DFT (r2SCAN) predicts that P on Si's site near the interface of SiO2 on the polar faces of 4H-SiC (2.3 Å into the amorphous SiO2 from interface 2, the C face, (000-1), of 4H-SiC against SiO2, at a site bonded to 1 C + 3 O) (remark: one site in one model; one charge is only metastable; its depth differs with its charge; the same calculation in HSE06 missed its lab check) has a +1/0 CTL referenced to the 4H-SiC VBM of 3.53 eV and a +1/-1 CTL referenced to the 4H-SiC VBM of 2.69 eV.